Calculations on Ba2PtAl2 [R-3m] with r2SCAN (remark: elastically unstable) yield an elastic tensor component C11 of 94.9 GPa, an elastic tensor component C12 of 33.4 GPa, an elastic tensor component C13 of 3.0 GPa, an elastic tensor component C33 of 33.3 GPa, an elastic tensor component C44 of -6.1 GPa and an elastic tensor component C14 of -2.8 GPa.

With r2SCAN, we obtain for CaAgZn10 [Pmmm] a per-atom electron population of the occupied Ag(4d) states of 9.9, a normalized first moment of the occupied Ag 4d projected density of states about EF of -4.78 eV, a per-atom electron population of the occupied Zn(3d) states of 10 and a normalized first moment of the occupied Zn 3d projected density of states about EF of -7.88 eV.

Calculations on YRu2RhB2 [Cmmm] with r2SCAN yield a per-atom electron population of the occupied Y(4d) states of 1.9, a normalized first moment of the occupied Y 4d projected density of states about EF of -2.50 eV, a per-atom electron population of the occupied Ru(4d) states of 7.3, a normalized first moment of the occupied Ru 4d projected density of states about EF of -2.64 eV, a per-atom electron population of the occupied Rh(4d) states of 8.2 and a normalized first moment of the occupied Rh 4d projected density of states about EF of -3.01 eV.

Calculations on Rb6H2ICl3 [C2/m] with r2SCAN+rVV10 yield a ΔE_hull of 45 meV per atom, a cohesive energy Ec of 2.73 eV/atom, a mass per unit volume of 2.91 g/cm³ and an E_form (SOC) of -1.472 eV/atom.

Calculations on Na4Dy3ErSe8 [R-3m] with r2SCAN+rVV10 yield a ΔEf of -2.0 eV/atom.

Calculations on TlHg2PuBr8 [P-1] with r2SCAN+rVV10 yield a magnitude of ms(Pu) with SOC of 4.61 μ_B and a total spin magnetic moment with spin-orbit coupling of 4.86 μB per formula unit.

With r2SCAN, we obtain for ScIn(PO4)2 [I-4m2] a ΔEf of -2.7 eV/atom.

Calculations on LiAcNbN3 [C2/c] with r2SCAN yield a mean Bader charge on lithium atoms of 0.89 e, a mean Bader charge on actinium atoms of 2.06 e, a mean Bader charge on niobium atoms of 2.28 e and a mean Bader charge on nitrogen atoms of -1.74 e.

Calculations on Li2MoOF5 [Cm] with HSE06 yield a max. abs. magnetic moment per Mo atom (within atomic spheres) of 0.45 μ_B.

With r2SCAN, we obtain for Y2ZnGe2 [C2/m] a Zn–Ge nearest-neighbor distance of 2.52 Å, a shortest Ge–Ge bond length of 2.59 Å and an Y–Ge nearest-neighbor distance of 2.95 Å.

With r2SCAN, we obtain for Re2C [P6_3/mmc] an elastic tensor component C11 of 768 GPa, an elastic tensor component C12 of 235 GPa, an elastic tensor component C13 of 211 GPa, an elastic tensor component C33 of 996 GPa and an elastic tensor component C44 of 266 GPa.

With r2SCAN+rVV10, we obtain for NbSbF10 [P-1] a B0 of 15 GPa.